Task: estimate the sX-LDA result for an orthorhombic BeSSe2Zn2(100) slab (Imm2, No. 44) (3.8 Å film).
Answer: conduction band minimum below the vacuum level 3.0 eV

Q: What does PET-OMat-S (machine-learned potential) give for As replacing Sn in orthorhombic AuLa5Sn2 (Pbam, No. 55) (1 in 8)?
A: The substitution energy is -0.9 eV.

Task: estimate the r2SCAN result for Bi replacing Te in alpha-O2Te (1 in 8).
Answer: a-axis length 4.921 angstrom, lattice constant c 7.594 angstrom, mean dopant–neighbour distance over the 4 closest atoms 2.244 angstrom and lattice volume change on a per-atom basis 1.669 %

Q: What does PBEsol give for Zr replacing Ti in trigonal B2Ti (P-3m1, No. 164) (1 in 18)?
A: The substitution energy is 0.7 eV.

Q: What does LAK give for a rhombohedral CdO3Pb(0001) slab (R-3, No. 148) (10.0 Å film) (remark: doubtful: it includes the strain energy of another functional's geometry)?
A: The E_surf is 0.8 J m-2.

Q: What does PET-MAD-S 1.6 (machine-learned potential) give for orthorhombic Ga3Ge2IrScY2 (Amm2, No. 38)?
A: The average volume per atom is 19 Å³/atom.

Task: estimate the r2SCAN result for a rhombohedral CdPb2SnTe4(11-20) slab (R3m, No. 160) (6.7 Å film).
Answer: conduction band minimum below the vacuum level 4.3 eV

Task: estimate the rVV10 result for Ti replacing Mo (site 1 of 3) in trigonal Mo3S3Se5V (P3m1, No. 156) (1 in 9) (remark: doubtful).
Answer: net μ_spin per cell 2.471 μ_B